Relaxed structures from a DFT study of these cases:
- solid Ti(iPr-amd)(C5Me5)(Et); molecular crystal
- gaseous Ti(iPr-amd)(C5Me5)(Et)

They can include metastable forms, forms that only their symmetry keeps from distorting, and reference structures, such as a clean host or a free molecule. Many lattices were held, and may come from another functional.

The crystal (TiC20H37N2, net moment 8 μB), relaxed in rev-vdW-DF2 with the lattice free:
{"group": "P2_1/c", "cell": {"a": 15.343, "b": 16.809, "c": 17.838, "beta": 117.45}, "sites": [["C", "4e", 0.0201, 0.6623, 0.0718], ["C", "4e", 0.0215, 0.1457, 0.0703], ["C", "4e", 0.0306, 0.5463, 0.7214], ["C", "4e", 0.0334, 0.5431, 0.8026], ["C", "4e", 0.0612, 0.1971, 0.4115], ["C", "4e", 0.0649, 0.0324, 0.7097], ["C", "4e", 0.0689, 0.0366, 0.8412], ["C", "4e", 0.093, 0.1925, 0.2882], ["C", "4e", 0.0987, 0.0378, 0.6432], ["C", "4e", 0.1027, 0.1738, 0.1554], ["C", "4e", 0.1084, 0.0411, 0.9351], ["C", "4e", 0.1169, 0.5601, 0.7051], ["C", "4e", 0.123, 0.5497, 0.8867], ["C", "4e", 0.1274, 0.2226, 0.7977], ["C", "4e", 0.128, 0.0279, 0.7989], ["C", "4e", 0.1419, 0.741, 0.3372], ["C", "4e", 0.1565, 0.6511, 0.3342], ["C", "4e", 0.1615, 0.1887, 0.4895], ["C", "4e", 0.2035, 0.1446, 0.1689], ["C", "4e", 0.2378, 0.0257, 0.8409], ["C", "4e", 0.2447, 0.6943, 0.59], ["C", "4e", 0.3081, 0.6167, 0.1153], ["C", "4e", 0.3202, 0.5266, 0.1098], ["C", "4e", 0.3363, 0.7235, 0.7871], ["C", "4e", 0.345, 0.1191, 0.4128], ["C", "4e", 0.352, 0.7013, 0.6498], ["C", "4e", 0.3619, 0.0591, 0.0805], ["C", "4e", 0.3788, 0.1763, 0.7855], ["C", "4e", 0.3941, 0.7128, 0.7394], ["C", "4e", 0.4082, 0.516, 0.7806], ["C", "4e", 0.4192, 0.6644, 0.5435], ["C", "4e", 0.4259, 0.2126, 0.636], ["C", "4e", 0.4304, 0.6878, 0.6286], ["C", "4e", 0.4414, 0.0689, 0.2847], ["C", "4e", 0.4457, 0.0943, 0.4221], ["C", "4e", 0.4573, 0.5829, 0.3645], ["C", "4e", 0.4631, 0.0542, 0.1577], ["C", "4e", 0.471, 0.6293, 0.9979], ["C", "4e", 0.4795, 0.1908, 0.7946], ["C", "4e", 0.4982, 0.7064, 0.7733], ["H", "4e", 0.0062, 0.5987, 0.0557], ["H", "4e", 0.0192, 0.0802, 0.068], ["H", "4e", 0.024, 0.693, 0.0188], ["H", "4e", 0.0347, 0.1673, 0.0181], ["H", "4e", 0.0368, 0.0318, 0.5793], ["H", "4e", 0.0452, 0.2385, 0.8974], ["H", "4e", 0.0495, 0.0393, 0.9538], ["H", "4e", 0.051, 0.667, 0.4399], ["H", "4e", 0.0672, 0.1828, 0.756], ["H", "4e", 0.0917, 0.7446, 0.8641], ["H", "4e", 0.0921, 0.6674, 0.1282], ["H", "4e", 0.1026, 0.2398, 0.1544], ["H", "4e", 0.1046, 0.5358, 0.6437], ["H", "4e", 0.1094, 0.7321, 0.7736], ["H", "4e", 0.1185, 0.5099, 0.9338], ["H", "4e", 0.1319, 0.6244, 0.7046], ["H", "4e", 0.1329, 0.6108, 0.9122], ["H", "4e", 0.133, 0.0964, 0.6456], ["H", "4e", 0.1495, 0.0972, 0.9604], ["H", "4e", 0.1535, 0.5079, 0.1504], ["H", "4e", 0.1536, 0.2013, 0.8627], ["H", "4e", 0.1599, 0.5079, 0.4677], ["H", "4e", 0.1611, 0.2165, 0.5453], ["H", "4e", 0.1799, 0.1252, 0.5036], ["H", "4e", 0.1842, 0.5324, 0.7541], ["H", "4e", 0.1875, 0.2163, 0.7808], ["H", "4e", 0.1904, 0.5339, 0.8826], ["H", "4e", 0.1912, 0.6259, 0.399], ["H", "4e", 0.1994, 0.7304, 0.6103], ["H", "4e", 0.2051, 0.0791, 0.169], ["H", "4e", 0.2084, 0.6385, 0.3083], ["H", "4e", 0.2111, 0.7261, 0.8757], ["H", "4e", 0.2193, 0.1656, 0.1179], ["H", "4e", 0.2194, 0.6319, 0.5854], ["H", "4e", 0.2203, 0.2164, 0.4794], ["H", "4e", 0.2278, 0.7135, 0.5257], ["H", "4e", 0.2495, 0.0054, 0.5754], ["H", "4e", 0.2624, 0.6295, 0.1473], ["H", "4e", 0.2628, 0.1653, 0.2295], ["H", "4e", 0.2652, 0.0098, 0.7957], ["H", "4e", 0.2676, 0.6424, 0.051], ["H", "4e", 0.2681, 0.518, 0.3928], ["H", "4e", 0.2694, 0.0843, 0.8681], ["H", "4e", 0.2725, 0.7371, 0.2535], ["H", "4e", 0.2845, 0.0941, 0.3551], ["H", "4e", 0.3039, 0.0361, 0.0946], ["H", "4e", 0.3072, 0.6661, 0.7962], ["H", "4e", 0.3221, 0.2074, 0.7302], ["H", "4e", 0.3355, 0.0988, 0.4673], ["H", "4e", 0.3378, 0.1845, 0.4089], ["H", "4e", 0.3441, 0.1216, 0.0602], ["H", "4e", 0.3581, 0.6956, 0.4914], ["H", "4e", 0.3583, 0.0011, 0.6731], ["H", "4e", 0.3603, 0.0248, 0.0274], ["H", "4e", 0.3605, 0.1122, 0.7769], ["H", "4e", 0.3617, 0.5229, 0.8122], ["H", "4e", 0.3642, 0.5123, 0.0768], ["H", "4e", 0.3645, 0.2488, 0.1288], ["H", "4e", 0.3666, 0.5366, 0.7151], ["H", "4e", 0.3724, 0.1961, 0.8416], ["H", "4e", 0.3806, 0.7491, 0.8502], ["H", "4e", 0.3848, 0.5837, 0.3084], ["H", "4e", 0.3943, 0.1536, 0.6102], ["H", "4e", 0.3988, 0.6093, 0.99], ["H", "4e", 0.404, 0.6, 0.5321], ["H", "4e", 0.4512, 0.0287, 0.4284], ["H", "4e", 0.4535, 0.5438, 0.4125], ["H", "4e", 0.4565, 0.2368, 0.5959], ["H", "4e", 0.4718, 0.5562, 0.8117], ["H", "4e", 0.4726, 0.6947, 0.0013], ["H", "4e", 0.4734, 0.6437, 0.3903], ["H", "4e", 0.4784, 0.6116, 0.9416], ["H", "4e", 0.4786, 0.5091, 0.6769], ["H", "4e", 0.4867, 0.6762, 0.5381], ["N", "4e", 0.0613, 0.157, 0.3389], ["N", "4e", 0.0825, 0.1456, 0.2234], ["N", "4e", 0.4575, 0.1189, 0.3488], ["N", "4e", 0.4654, 0.1011, 0.2277], ["Ti", "4e", 0.0248, 0.5839, 0.2609], ["Ti", "4e", 0.4447, 0.6805, 0.1799]]}

A free molecule (20 C, 37 H, 2 N and 1 Ti atoms, net moment 1 μB), relaxed in rev-vdW-DF2:
60
pbc="F F F"
H 2.244 -2.85 -2.233
H 1.055 -4.064 -2.779
H 1.2 -3.66 -1.043
H -1.99 -1.909 -2.064
H -1.303 -3.116 -0.95
H -1.462 -3.502 -2.684
H 4.012 1.07 -1.073
H 3.663 1.53 0.609
H 4.189 2.772 -0.564
H 0.468 3.399 -0.154
H 2.082 4.165 -0.047
H 1.59 2.938 1.15
H -2.436 2.111 -2.954
H -1.454 0.637 -3.009
H -0.723 2.172 -2.501
H 2.194 -0.792 -3.398
H 2.628 0.891 -3.022
H 1.031 0.514 -3.711
H 1.908 -0.301 3.793
H 2.036 1.117 2.73
H 2.412 -0.498 2.1
H -1.126 2.377 3.861
H -1.091 3.012 2.205
H 0.425 2.589 3.028
H 0.572 -3.123 2.838
H 1.457 -2.525 1.419
H -0.084 -3.377 1.207
H -3.767 0.776 2.956
H -3.25 1.964 1.741
H -3.975 0.429 1.227
H -3.357 -2.349 2.238
H -2.263 -3.119 1.074
H -3.372 -1.838 0.54
H 0.199 -1.776 -3.257
H 2.063 2.484 -1.839
H -2.922 0.643 -0.919
H -2.206 2.175 -0.413
N 0.441 -1.048 -1.29
N 1.329 0.902 -0.646
C 1.231 -3.246 -2.062
C -1.231 -2.701 -1.966
C 3.584 1.861 -0.438
C 1.527 3.224 0.09
C -1.637 1.556 -2.425
C 1.81 0.163 -3.013
C 1.733 0.06 2.763
C -0.62 2.282 2.883
C 0.45 -2.657 1.844
C -3.296 0.887 1.962
C -2.711 -2.157 1.362
C 0.17 -2.147 -2.213
C 2.114 2.124 -0.791
C -1.989 1.239 -0.965
C 1.229 -0.012 -1.63
C 0.299 -0.121 2.367
C -0.723 0.876 2.371
C -0.284 -1.355 1.948
C -1.941 0.253 1.944
C -1.669 -1.13 1.689
Ti -0.461 0.181 0.114

A free molecule (20 C, 37 H, 2 N and 1 Ti atoms, net moment 1 μB), relaxed in rev-vdW-DF2:
60
pbc="F F F"
H -3.062 -0.594 -2.93
H -3.791 1.018 -3.173
H -3.689 0.312 -1.533
H -2.533 3.112 -2.349
H -0.962 2.928 -1.513
H -2.464 2.409 -0.711
H -0.141 -3.819 -1.903
H 0.274 -3.988 -0.182
H 1.375 -4.636 -1.432
H 3.102 -1.482 -0.213
H 3.306 -3.245 -0.437
H 2.199 -2.621 0.815
H 3.108 2.203 -2.143
H 1.429 1.773 -2.515
H 2.605 0.504 -2.122
H 0.161 -2.123 -3.524
H 0.841 -0.498 -3.762
H -0.909 -0.764 -3.934
H -1.324 -2.511 3.173
H 0.102 -2.848 2.169
H -1.465 -2.528 1.401
H 1.945 -1.915 2.925
H 2.122 -0.611 4.112
H 2.905 -0.475 2.527
H -3.475 -0.156 2.459
H -3.003 -0.839 0.888
H -3.316 0.9 1.039
H 1.462 3.233 2.205
H 1.508 2.546 3.842
H 2.627 1.954 2.596
H -0.785 3.574 1.301
H -1.475 3.336 2.917
H -2.396 2.849 1.483
H -1.305 1.19 -3.268
H 1.874 -2.325 -2.215
H 1.614 2.673 -0.127
H 2.781 1.407 0.262
N -0.966 0.242 -1.411
N 0.507 -1.369 -0.919
C -3.165 0.413 -2.497
C -1.946 2.464 -1.679
C 0.693 -3.808 -1.184
C 2.58 -2.451 -0.203
C 2.281 1.525 -1.857
C -0.023 -1.054 -3.359
C -0.809 -2.235 2.235
C 1.992 -0.823 3.035
C -2.875 0.032 1.55
C 1.596 2.298 2.768
C -1.386 2.883 1.913
C -1.796 1.07 -2.281
C 1.431 -2.463 -1.208
C 1.901 1.631 -0.373
C -0.195 -0.754 -1.888
C -0.496 -0.769 2.206
C 0.756 -0.155 2.512
C -1.435 0.26 1.894
C 0.588 1.261 2.38
C -0.77 1.519 2.005
Ti 0.294 0.341 0.233

A free molecule (20 C, 37 H, 2 N and 1 Ti atoms, net moment 1 μB), relaxed in rev-vdW-DF2:
60
pbc="F F F"
H -2.868 2.973 -1.097
H -4.056 2.988 0.236
H -3.674 1.463 -0.615
H -3.451 1.878 2.483
H -1.86 1.084 2.678
H -3.096 0.356 1.623
H 0.965 2.473 -3.351
H 1.466 0.791 -3.639
H 2.672 2.109 -3.725
H 3.394 0.402 -0.411
H 4.12 0.894 -1.971
H 2.922 -0.427 -1.915
H 2.188 1.778 3.339
H 0.701 2.212 2.477
H 2.223 2.019 1.584
H 0.71 3.802 -1.403
H 0.723 3.8 0.375
H -0.81 4.001 -0.503
H -0.365 -2.757 -3.226
H 1.046 -1.711 -2.963
H -0.579 -1.004 -3.031
H 2.552 -2.614 -1.633
H 2.372 -3.986 -0.525
H 3.015 -2.446 0.073
H -3.16 -2.392 -1.56
H -2.57 -0.739 -1.834
H -3.387 -1.148 -0.313
H 0.507 -2.672 3.171
H 0.831 -4.186 2.302
H 2.02 -2.867 2.267
H -1.771 -1.812 2.937
H -2.289 -3.374 2.276
H -3.08 -1.881 1.738
H -1.745 3.064 1.166
H 2.412 2.524 -1.281
H 0.717 -0.286 3.03
H 2.229 -0.476 2.138
N -1.051 1.362 0.127
N 0.867 1.112 -0.998
C -3.249 2.404 -0.235
C -2.665 1.309 1.962
C 1.778 1.748 -3.192
C 3.195 0.548 -1.485
C 1.618 1.599 2.407
C 0.154 3.479 -0.514
C -0.002 -1.871 -2.673
C 2.271 -2.889 -0.607
C -2.684 -1.524 -1.07
C 0.942 -3.087 2.25
C -2.109 -2.315 2.016
C -2.131 2.103 0.772
C 2.069 1.556 -1.698
C 1.293 0.117 2.174
C -0.033 1.98 -0.5
C -0.149 -2.063 -1.194
C 0.871 -2.463 -0.279
C -1.366 -1.905 -0.466
C 0.279 -2.544 1.023
C -1.109 -2.206 0.905
Ti 0.187 -0.283 0.376
